{"compound": "stibioclaudetite (SbAsO3)", "space_group": "P21/c", "method": "r2SCAN with spin–orbit coupling", "r²SCAN energy gap with spin-orbit interaction [eV]": 3.79}
{"compound": "In2TeSe2", "space_group": "I41md", "method": "r2SCAN with spin–orbit coupling", "r²SCAN energy gap with spin-orbit interaction [eV]": 1.65}
{"compound": "CaAlF5", "space_group": "Immm", "method": "r2SCAN with spin–orbit coupling", "r²SCAN energy gap with spin-orbit interaction [eV]": 8.01}
{"compound": "BaCu2SnS4", "space_group": "C2", "method": "r2SCAN with spin–orbit coupling", "r²SCAN energy gap with spin-orbit interaction [eV]": 1.21, "lab value": "BaCu2SnS4 (trigonal, P31): band gap 1.88 eV"}